Calculated properties

1. YP (yttrium phosphide) [Cmcm, #63]: HSE06 hybrid DFT theoretical band gap E_g 0.00 eV [measured: YP (Fm-3m): band gap 1.0 eV]
2. RbY2TlSe4 [P-6m2, #187], (11-20)-plane biaxial strain: -1%: HSE06 hybrid DFT theoretical band gap E_g 2.40 eV
3. PbCd2SSe2 [P3m1, #156], cell parameters taken from PbGe2SSe2: r2SCANh theoretical band gap E_g 0.86 eV
4. C13H6F4O4S [P212121, #19]: HSE06+D3(BJ) theoretical band gap E_g 3.73 eV